PBEsol ΔSCF on r²SCAN+rVV10 geometries predicts that a surface Hf atom (bonded to 5 O and N, and to F of the adsorbate; 1.3 Å below the adsorbate-free surface's top heavy atom) beside intact adsorbed SiF4 on amino-functionalized (001) facet of monoclinic-phase HfO2, carrying 3.8 NH2 bridges and 3.8 OH bridges per nm² (coverage 0.95 × 10¹⁴ cm⁻²) (remark: its lab check passed, but had no case like this; the surface is metastable, as it has a lower form; its calibration, in a metal, may not carry over; less sure for a transition metal in a compound) has a core-level Hf 4f7/2 binding energy (from the vacuum level of the adsorbate-free surface, calibrated to one measured line) of 20.60 eV.